Simulation summary

* MgZn7O8 (Pm), neutral O vacancy (site 3 of 8), 32-atom cell, from the pure elements: GGA-PBE formation energy 3.74 eV
* ordered Sn0.125Ge0.625Si0.25 (P3m1), neutral tin antisite on the germanium site (Sn_Ge) (next to 4 Si), 32-atom simulation cell, with respect to the elemental phases: PET-OMat-S (machine-learned potential) formation energy 0.28 eV